Simulation summary

| compound | space group | method | nearest neighbours (Cu–Cu) [Å] | nearest neighbours (Pd–Cu) [Å] | nearest neighbours (Pt–Cu) [Å] |
|---|---|---|---|---|---|
| rhombohedral Pd3Pt2Cu6 | R-3m | r²SCAN | 2.49 | 2.62 | 2.65 |